Simulation summary

Crystal	Symmetry	System	Method	Remark	Result
dissociative ionization of gaseous COF2 into CF2 + O⁺ + 2 e⁻ by electron impact	-	-	CCSD(T)//ωB97X-D3(BJ)	not checked against measurements	thermochemical threshold at 0 K 20.20 eV
bare (110)-oriented tungsten surface	-	F atom (bonded to C; one of 5 alike) of intact adsorbed hexafluoroacetylacetone (enol), coverage 0.88 per nm²	r²SCAN ΔSCF on r²SCAN+rVV10 geometries	its lab check passed, but had no case like this	F 1s core-level binding energy (CLBE, Fermi-level reference, aligned to one measured peak) 687.43 eV
formation of CH4 and SiF3(OH) from SiF3(CH3) and H2O in aqueous solution	-	undissociated molecules at 1 mol/L in pure water, no explicit solvent	DLPNO-CCSD(T)/CBS//B3LYP-D4 plus ωB97M-V/SMD solvation	checked against only a few measurements	ΔG_rxn at 25 °C -84.9 kJ/mol
ZrO2 (polar orthorhombic Pca2₁) doped with Sr on 3.12% of the cation sublattice and charge-balanced by vacancies on 1.56% of O sites	-	(111) film at -2% biaxial strain, one quasi-random Zr31SrO63 cell, uniform polarization reversal with the polar and spacer layers swapping roles	PBEsol	not checked against measurements	barrier height for polarization switching 37.0 meV per formula unit; total energy change on polarization reversal with the dopant configuration frozen 31.1 meV per formula unit; spontaneous polarisation along c, taken as half the switched charge 50.9 μC/cm²
zinc-blende BP	-	interstitial Ti (Ti_i)	r2SCAN	the spin is unsure; a lower state may be missing	unpaired-electron count n_unp at a net charge of +2 2; unpaired-electron count n_unp at a net charge of -1 1; μ_Ti in the PAW sphere at defect charge state q = +2 0.89 μB; μ_Ti in the PAW sphere at defect charge state q = -1 0.36 μB
gaseous TaF4(OiPr)	-	name: tetrafluoro(isopropoxo)tantalum	ωB97M-V without VV10//ωB97X-D3(BJ)	not checked against measurements	electronic contribution to the mean static polarizability 12.2 Å3
amorphous phase of InGaZnO4 (3 K/ps quench)	-	Ga atom (neighbours O at 1.82, 1.87 and 1.90 Å; nearest metal Zn at 3.06 Å; 1.62 Å from the defect) with the most spin in its sphere at an O vacancy (charge +1; the missing O was bonded to 1 In, 1 Ga and 2 Zn; nearest metals Ga at 1.6 Å, In at 2.1 Å, Zn at 2.5 Å, Zn at 2.5 Å and Zn at 3.7 Å)	LAK on r²SCAN geometries	a learned potential made the glass; this form is never the stable one in HSE06	local s spin magnetization inside the PAW sphere 0.123 electrons; np↑ − np↓ within the atomic PAW sphere 0.115 electrons; d contribution to the atomic spin moment inside the PAW sphere 0.003 electrons
gas-phase NCO⁺ formation via e⁻ + Hf(NCO)2 → Hf(NCO) + NCO⁺ + 2e⁻	-	-	PBE0-D3(BJ)//ωB97X-D3(BJ)	not checked against measurements	thermochemical threshold at 0 K 17.09 eV
bare (111)-oriented aluminum surface	-	Cl atom (bonded to Zr; one of 2 alike) of intact adsorbed ZrCl4, coverage 0.91 per nm²	PBEsol ΔSCF on r²SCAN+rVV10 geometries	its lab check passed, but had no case like this	Cl 2p3/2 core-level binding energy (CLBE, Fermi-level reference, aligned to one measured peak) 198.35 eV
SiH2Cl2 on bare θ-TaN(0001) with an Ta outermost layer	-	coverage 1.12 per nm², reacted: split into SiH2 (on Ta) and 2 × Cl (on Ta), 2 Si-Cl bonds opened	rev-vdW-DF2	the same calculation in r2SCAN+rVV10 missed its lab check; the surface is metastable, as it has a lower form; other products may be lower	energy of reactive adsorption from the gas phase, negative for exothermic adsorption -5.80 eV
a-MoO3 with 4.1 OH/nm² (Mo native oxide model)	-	reaction Ru(tmm)(CO)3 → Ru(tmm)(CO)2* + CO (Ru(tmm)(CO)3 = tricarbonyl(trimethylenemethane)ruthenium) at a full inhibitor layer of (dimethylamino)trimethylsilane (bound by SiMe3(NMe2) + H* → SiC3H9* + C2H7N; 2.7 per nm²), less one molecule per cell,, 1.46 nm² cell, gas at 10 Pa	transition-state theory on optB88-vdW//r²SCAN+rVV10	not checked against measurements; a structure isn't fully relaxed; from a constrained structure, not a true saddle; one patch of a glass that a learned potential made; with estimated vibrations	log10 of the net rate per site in s⁻¹ at 150 °C, ignoring competing reactions -9.6; log10 of the net rate per site in s⁻¹ at 250 °C, ignoring competing reactions -7.8; log10 of the net rate per site in s⁻¹ at 350 °C, ignoring competing reactions -6.6
α-Al2O3	R-3c	vacancy of Al next to a vacancy of O, in its lowest form at each charge	HSE06	the supercell may bias an open shell's anisotropy; not checked against measurements	lowest of the three principal elastic dipole components, charge +1, Fermi level pinned to the VBM (positive = lattice dilation) 1.6 eV; intermediate principal value of the elastic dipole tensor (positive = expansive) for charge state +1, Fermi level at the VBM 6.8 eV; P_max(q = +1, EF = E_VBM), largest eigenvalue of the elastic dipole tensor (positive = expansion) 13.7 eV
amorphous In-Ga-Zn-O (In:Ga:Zn = 5:1:3)	-	In atom (neighbours O at 2.05, 2.12 and 2.16 Å; H at 1.71 and 2.39 Å; nearest metal Zn at 2.99 Å; 1.71 Å from the defect) at an O vacancy holding two H (charge 0; as two H on metals; the missing O was bonded to 3 In and 1 Ga; nearest metals Ga at 1.9 Å, In at 2.3 Å, In at 2.3 Å, In at 2.4 Å and In at 3.5 Å)	r²SCAN ΔSCF	not checked against measurements; a learned potential made the glass	core-electron binding energy shift ΔCEBE of In 3d from the In mean in the defect-free film 0.26 eV
Ru(0001)-(2×2) with 0.25 ML of O in hcp sites	-	surface Ru atom (bonded to 9 Ru, and to O and C of the adsorbate; 1.2 Å below the adsorbate-free surface's top heavy atom; one of 3 alike) beside intact adsorbed W(CO)6, coverage 0.99 per nm²	PBEsol ΔSCF on r²SCAN+rVV10 geometries	its lab check passed, but had no case like this; at best metastable, as a reacted form is lower	Ru 3d5/2 core-level binding energy (CLBE, Fermi-level reference, aligned to one measured peak) 279.88 eV; Ru 3d5/2 core-level shift with respect to the substrate line -0.12 eV
a-Si:H with 10 at.% H (H12Si108 model)	-	reaction Si-H + H2 → Si-H + H2 of one molecule with one Si-H bond, at one 1.49 Å bond picked for a low transition state, with the attacked Si bonded to 2 H and 2 Si, and the leaving H to 1 Si	r²SCAN+rVV10	this method missed its lab check on reaction energies; a learned potential made the glass; some cells of the glass have a lower form; an exchange, so it measures only a rearrangement of the glass	energy change on reaction (starting from the free gas and the empty glass, by-product lost to the gas phase, negative if energetically favoured) 0.00 eV
cleavage of the Si–O bond by aqueous HF2⁻ in the Si(OH)3-OSi(OH)3 cluster model of SiO2	-	4 further explicit waters, etchant at 1 mol/L, associative path	PBE0-D3(BJ)/SMD//B3LYP-D4	this method missed its lab check	effective activation Gibbs energy at 25 °C (maximum rise above the lowest preceding minimum, reactants included) 49.0 kJ/mol; log10 of the reaction rate per bond in 1/s from the Eyring equation at 25 °C with 1 M etchant 4.2
gaseous Si(SiH3)	-	name: (silyl)silicon	ωB97M-V//ωB97X-D3(BJ)	-	energy of the relaxed cation relative to the cation at the neutral geometry -0.12 eV; energy change on structural relaxation of the anion after vertical electron attachment -0.13 eV
amorphous In-Ga-Zn oxide (In:Ga:Zn = 5:1:6)	-	36 Zn atoms, defect-free, quenched sample 2	r2SCAN	not checked against measurements; a learned potential made the glass	width (standard deviation) of the distribution of initial-state 1s shifts over zinc atoms 0.26 eV; minimum initial-state Zn 1s binding energy shift relative to the mean -0.67 eV; highest initial-state Zn 1s core-level shift (CLS) with respect to the atoms' mean binding energy 0.37 eV
vacuum-separated ZrO2 (100) slab containing 6 cation layers and constructed from the monoclinic structure (space group P21/c)	-	with 1 × (O replaced by 2 Cl) on each face per 28 Å² cell	HSE06 on r²SCAN+rVV10 geometries	not checked against measurements; the k-mesh can miss a band edge	mean electron affinity χ of the two faces, referenced to the bulk conduction band minimum 4.44 eV
AlZr	Cmcm	Zr on the Al site (Zr_Al)	r2SCAN	-	Ω_rel (supercell size: 192 sites) 8.2 Å3; minimum interatomic distance between the defect atom and Al 2.79 Å; off-center displacement of the Zr defect atom 0.17 Å
4H-CSi	P6_3mc	vacancy–Mg defect pair (V_Si–Mg_Si), 4H polytype, charge +1, spin 3/2, on the quasi-cubic site of Si and the quasi-cubic site of Si, about C1 symmetry, nucleus: Si with 4 C at 1.83 to 1.90 Å, 1.83 Å from the atom with the most spin	DD-PBE0 on HSE06 geometries	a state with opposed spins is lower; the ground state is unsure; the isotropic part lacks core polarization	²⁹Si Fermi contact term 10.1 MHz; axial component b of the ²⁹Si hyperfine tensor (A∥ = a + 2b) 0.19 MHz
Cu4Nb5Si4	I4/m	r2SCAN structure	HSE06 + Boltzmann transport with a constant relaxation time	the same calculation in r2SCAN missed its lab check on Hall coefficients for a constant mean free path	ordinary Hall coefficient R0 at 295 K in a weak field parallel to a (negative for electron-like carriers) 2.21 ×10⁻¹⁰ m³/C; low-field ordinary Hall coefficient RH at 295 K for B ∥ c -13.4 ×10⁻¹⁰ m³/C; ordinary Hall coefficient R0 in the weak-field limit at 295 K, averaged over directions (negative for electron-like carriers) -2.99 ×10⁻¹⁰ m³/C
AlN	-	Ge incorporated on the Al sublattice (Ge_Al), charge +1, no free-carrier scattering, averaged over directions	r²SCAN + T-matrix and Boltzmann transport	this method missed its lab check on dopants that give free carriers; the defect's scattering is probably a little low	kL (300 K, defect conc. 1e17 cm⁻³) 344 W/m·K; κph (T = 300 K, n_def = 1 × 10¹⁸ cm⁻³) 340 W/m·K; 300 K lattice thermal conductivity at a defect density of 1E19 cm-3 306 W/m·K; κL at 300 K with 1 × 10²⁰ defects/cm³ 190 W/m·K; κL at 300 K with 1 × 10²¹ defects/cm³ 71.0 W/m·K
clean Si(001)-2×1	-	reaction PH3(g) → PH2* + H* (dissociative adsorption) at the two atoms of one dimer (bare Ge and bare Ge), 2.36 nm² cell	rev-vdW-DF2//r²SCAN+rVV10	r2SCAN+rVV10 missed its lab check on barriers; the adsorbed state is at another site	activation energy with respect to the adsorbed reactant 1.10 eV